HfTi$_{3}$Si$_{3}$Ge (space group Pm, No. 6), Zr$_\text{Ti}$ (site 3 of 3), 1 in 12 | r2SCAN | electronic density of states near the Fermi level (within about 0.4 eV) 0.354 states/eV per atom
CuCoAl$_{2}$ (space group P4/mmm, No. 123), (110) surface, 6.0 Å film | LDA | average nearest-neighbor distance ⟨d$_{NN}$⟩ 2.424 Å | slab thickness d between the centres of the outermost atoms 4.164 Å | shortest nearest-neighbor distance 2.348 Å
epsilon-triiron nitride, v$_\text{N}$ (q = 0), 24-atom cell, N-rich | SevenNet-0 (machine-learned potential) | ΔE$_{f}$ 1.02 eV
tetragonal ETO | r2SCAN | ΔH$_{f}$ -3.51 eV per atom
WMoSeTe$_{2}$S (space group P3m1, No. 156) | PBEsol (remark: doubtful: it includes the strain energy of another functional's geometry) | ΔH$_{mix}$ relative to WMoSeTe$_{3}$ (P3m1) and WMoSeS$_{3}$ (P3m1) 44.78 meV/atom
lanthanum dititanate (space group Cmc2$_{1}$, No. 36), F$_\text{i}$ (q = 0), 44-atom cell, from the pure elements | PBE | ΔE$_{f}$ -0.64 eV
GeZrO$_{4}$ (space group Cmmm, No. 65), (100) surface, 9.8 Å film | MACE-MPA-0+D3(BJ) (machine-learned potential) | surface energy 1.12 J/m²
Ti$_{3}$Nb (space group Fm-3m, No. 225) | PBE | density ρ 5.656 g/cm³ | average nearest-neighbor distance ⟨d$_{NN}$⟩ 2.825 Å | lattice parameter a 6.524 Å | Nb–neighbour distance averaged over the 8 closest atoms 2.825 Å | Ti–neighbour distance averaged over the 8 closest atoms 2.825 Å
silver diphosphide (space group P2$_{1}$/c, No. 14), (001) surface, 14.2 Å film | LAK | theoretical energy gap 0.38 eV
Cd3SSeTe (space group Imm2), (010) surface, 8.9 Å film | HSE06@PBE | theoretical energy gap 1.82 eV
Zn$_{3}$S$_{2}$Se (space group P2$_{1}$, No. 4), v$_\text{S}$ (q = 0) (site 2 of 2), 24-atom cell, from the pure elements | revTPSS (remark: doubtful: it includes the strain energy of another functional's geometry) | ΔE$_{f}$ 3.50 eV
NaAgCl2 (space group Pmmn) | PBE | ΔH$_{f}$ -1.18 eV per atom
Bi2TeSe2 (space group C2/m), sheet, 1 layer | PET-MAD-S 1.6+D3(BJ) (machine-learned potential) | ΔH$_{f}$ -0.34 eV per atom
In$_{2}$PAs (space group R3m, No. 160), (11-20) surface, 8.6 Å film | PBE+D4 | CBM depth below vacuum 4.00 eV
Y2Lu2SO5 (space group C2) | PBE | ΔH$_{mix}$ relative to YLuO$_{3}$ (R32) and YLuS$_{3}$ (R32) 78.72 meV/atom
Ga$_{5}$AlP$_{5}$N (space group Cm, No. 8) | SevenNet-l3i5 (machine-learned potential) | ΔH$_{f}$ -0.38 eV per atom